a-SiO2 (4.1 OH/nm²), etch step (*O)SiF3 + CF4(g) → *OCF3 + SiF4(g) (CF4 breaking the last Si-O back bond; once the site has reacted with 2 HF), Si site with initial Si-F bond lengths of 1.56, 1.57 and 1.57 Å and Si-O of 1.60 Å, cleavage of the 1.60 Å bond, 1.45 nm² surface cell
functional: HSE06-D3(BJ)//r²SCAN+rVV10
remark: not checked against measurements; a better way to the gas may need less; one patch of a glass that a learned potential made; one site of one small amorphous model; the surface is metastable, as it has a lower form
E_des of the gaseous product: 0.24 eV